Calculated properties

[PBE] As4Ca2GaLiSr2 (Cm, monoclinic): energy of mixing from LiCa4GaAs4 and LiSr4GaAs4 in the Cm structure = 16.42 meV/atom